DFT results

[r²SCAN+rVV10] Sc-Os-Sn compound Sc2OsSn (space group No. 225): bulk modulus = 133 GPa
[r²SCAN+rVV10] (105) Th5Ge4Se surface (space group No. 71): surface energy = 1.09 J/m²
[DD-r²SCANH with spin-orbit coupling] BaLaCuTe3 (space group Pnma): calculated band gap = 1.42 eV
[revTPSS] tetragonal CdP2: formation energy = -0.05 eV per atom
[r2SCAN] Mn-Co-Ga compound MnCo2Ga8 (space group No. 123): volume = 16.2 Å³ per atom
[r2SCAN] lutetium bismuth oxide LuBiO4 (space group No. 13), (11-1) slab: surface energy = 0.96 J/m²
[r2SCAN] barium silver mercury oxide BaAg2Hg2O4 (space group No. 125), (100) slab: ionization potential = 5.91 eV
[r2SCAN] La-Pd-Ga compound LaPd2Ga (space group No. 33): density = 8.81 g/cm³, energy above competing phases = -26 meV/atom, cohesive energy = 4.64 eV/atom, states at Fermi level = 0.42 per eV per atom